Crystal; System; Functional; Remark; log10(equilibrium coverage) of the molecularly adsorbed species at 250 °C, as a fraction of sites and with reactions neglected
methylated amorphous SiO2 (a model of SiOCH), with 2.8 Si-CH3 and 1.4 OH per nm²; "bis(ethylcyclopentadienyl)ruthenium adsorbed on a full inhibitor layer of hexamethyldisilazane (bound by SiMe3(NHSiMe3) + H* → SiC3H9* + SiC3H11N; 0.7 per nm²), 1.45 nm² cell, gas at 10 Pa"; transition-state theory on HSE06-D3(BJ)//r2SCAN+rVV10; "not checked against measurements; one patch of a glass that a learned potential made; the slab may have a lower form; with estimated vibrations"; -7.1